Simulation summary

We ran PET-OMat-S (machine-learned potential) on TaMo₅N₆ (space group Cm) (remark: without LO-TO splitting) and found that its highest-frequency Γ mode without LO–TO splitting is 598 cm-1.

We ran DFT-LDA on NbMo₃S₄Se₄ (space group P3m1) (under biaxial strain of +4.5% in the (0001) plane) and found that its mean density of states in a window of roughly ±0.4 eV centred on E_F is 0.251 states/eV per atom.

When LaInScAlO6 (space group I-4) is calculated with GGA-PBE, the calculated minimum vertical band gap is 1.981 eV.

When beta-chromium phosphate (space group Cmcm) (under biaxial strain of -3% in the (001) plane) is calculated with rSCAN (remark: not the ground state), the magnetic moment per atom is 0.50 μB/atom.

We ran HSE06@PBE on GaBAsP (space group R3m) and found that its calculated bandgap is 1.37 eV.

We ran GGA-PBEsol on wurtzite gallium nitride and found that its static ε_r is 10.4. When it is measured, the static permittivity is 9 (wurtzite).

When Ba2SrHf3O9 (space group P-3m1) is calculated with HSE06@PBE, the calculated minimum vertical band gap is 5.598 eV.

We ran GGA-PBE on a two-dimensional (2D) nanosheet of PtSe₂ (platinum diselenide) (strained +3% along both in-plane axes) and found that its strain energy is 19.37 meV/atom and its avg. in-plane σ_2D (tension > 0) is 2.379 N/m.

When BaSb₂O₆ (barium antimonate) (space group P3̄1m) is calculated with GGA-PBEsol, the calculated minimum vertical band gap is 3.166 eV.

We ran revTPSS on Al4HfTaC5 (space group R3m) and found that its mean density of states in a window of roughly ±0.4 eV centred on E_F is 0.179 states/eV per atom.

We ran PET-OMAD-S (machine-learned potential) on Sn₅SbAs₆ (space group Cm) (under biaxial strain of -0.5% in the (100) plane) and found that its strain energy is 0.244 meV/atom and its mean in-plane stress (negative in compression) is -0.221 GPa.

When RbNaH2O2 (space group Pm) (-2% uniaxial strain along [001]) is calculated with GGA-PBE, the atomic volume is 17.1 Å3/atom.

When Sb₂RuFeO₆ (space group C2/m) is calculated with GGA-PBE, the crystallographic density D_x is 6.427 g/cm3, the average distance from each atom to its closest neighbor is 2.005 Å, the a-axis lattice constant is 5.912 Å, the cell parameter along the b axis is 5.381 Å, the cell length c is 8.063 Å and the β (conventional cell) is 90.17 °.

When Sn7Si3 (space group R3m) is calculated with GGA-PBEsol, the crystallographic density D_x is 5.072 g/cm3, the average distance from each atom to its closest neighbor is 2.625 Å, the a-axis lattice constant is 4.387 Å, the cell length c is 53.94 Å and the mean distance d_avg of the 4 nearest atoms from the Sn site is 2.732 Å.

We ran GGA-PBEsol on GeSi₃C₃Sn (space group P3m1) (under biaxial strain of -0.75% in the (101̄0) plane) and found that its atomic volume is 13.8 Å3/atom.

We ran GGA-PBEsol on Au₂AgSn (space group Amm2) and found that its a-axis lattice constant is 4.732 Å, its cell parameter along the b axis is 5.967 Å, its cell length c is 10.42 Å, its crystallographic density D_x is 14.01 g/cm3, its average distance from each atom to its closest neighbor is 2.893 Å and its minimum first-shell distance around Au is 2.880 Å.

When SnSiGe₂ (space group Cm) (+1% axial strain in the [100] direction) is calculated with PET-OMat-S+D3(BJ) (machine-learned potential), the atomic volume is 24.9 Å3/atom.

When In₅P₂As₂Sb (space group I4̄m2) is calculated with GGA-PBE (remark: doubtful: it includes the strain energy of another functional's geometry), the E_f is -0.17 eV atom⁻¹.

When Al₆PAs₅ (space group P3m1) is calculated with SevenNet-l3i5 (machine-learned potential), the G_H is 32.63 GPa, the Hill-averaged Young's modulus is 84.48 GPa, the single-crystal elastic constant C11 is 119.0 GPa, the single-crystal elastic constant C12 is 47.52 GPa, the single-crystal elastic constant C13 is 39.08 GPa and the single-crystal elastic constant C33 is 126.9 GPa.

When Sn₂Ta₄C₃Ge₃ (space group P3m1) is calculated with GGA-PBEsol (remark: doubtful: it includes the strain energy of another functional's geometry), the E_f is 0.50 eV atom⁻¹.

We ran MACE-MPA-0 (machine-learned potential) on Mg₆AuAg (space group I4/mmm) (remark: doubtful) and found that its relative energy taking the P4/mmm atomic ordering with 33% unlike-species pairs as zero is 3.727 meV/atom.

When Eu₃Ge₂Si₃ (space group P6̄2c) is calculated with PBE+U, the maximum local spin moment is 6.720 μB.

We ran GGA-PBEsol on Fe (iron) (space group Im3̄m) (FM state) and found that its mean density of states in a window of roughly ±0.4 eV centred on E_F is 0.884 states/eV per atom, its electron spin polarization in an energy window around E_F is 37.13 % and its maximum local spin moment is 2.116 μB. In the lab, Fe (Im-3m) shows an ordered moment of 2.18 μB (for Fe, net of 3d and 4s parts, neutron diffraction).

When Zr4Se5S3 (space group Cm) is calculated with PET-OMat-S (machine-learned potential) (remark: doubtful: it includes the strain energy of another functional's geometry), the E_f is -1.26 eV atom⁻¹.